Computed values

Fe2PCl, ultrathin sheet, uniaxial Δa/a0 = +0.5%, with a the shortest lattice vector by DFT (PBEsol) (remark: doubtful: the cells may differ in a second way, such as a distortion that only some of them made, so their differences needn't come from the stated change) -> magnetization M 1.08 μ_B/atom
Fe2CoNi [P4/mmm, tetragonal] by r²SCAN+rVV10 -> magnetization M 1.97 μ_B/atom
CaNi2F8 [I422, tetragonal] by DFT (r2SCAN) -> magnetization M 0.18 μ_B/atom
FePtCo6 [P4/mmm, tetragonal] by LAK -> magnetization M 1.84 μ_B/atom